Computed values

- transition state in the aqueous cleavage of the Si-Si bond of Si(SiH3)3-SiH3 (a cluster model of silicon) by HF with H3O⁺, 3 further explicit waters, etchant at 1 mol/L, its parts already together, direct path with no adduct; at this point: Si-F forms, Si-Si breaks and 3 H transfers: ωB97M-V/SMD//B3LYP-D4 Si-Si Wiberg bond order (bond to the leaving group) 0.15, intrinsic atomic orbital charge on the central Si 0.44 e, intrinsic atomic orbital charge on the leaving Si -0.13 e, Si-F Wiberg bond order (forming bond) 0.50
- second transition state in the aqueous cleavage of the Si-Si bond of Si(OH)2-Si on an edge of a ten-atom cage cut from silicon and capped with H, as on a (100) face (a cluster model of silicon) by water (helped by H3PO4), 3 further explicit waters, etchant at 1 mol/L, associative path; at this point: Si-Si breaks and H transfer: ωB97M-V/SMD//B3LYP-D4 Si-Si Wiberg bond order (bond to the leaving group) 0.27, intrinsic atomic orbital charge on the central Si 1.45 e, intrinsic atomic orbital charge on the leaving Si -0.40 e